Simulation summary

With rev-vdW-DF2, we obtain for N2 adsorbed on Ir(111) precovered with 3.1 acac per nm² (1.61 nm² cell, acac: acetylacetonate) (remark: the layer rearranges into a lower form than its reference; the layer has a lower arrangement that the search missed; the search may have missed a lower arrangement of the layer) a shortest N-Ir distance (adsorbate N, surface Ir) of 1.88 angstrom and a nitrogen–nitrogen bond length in the adsorbate of 1.13 angstrom.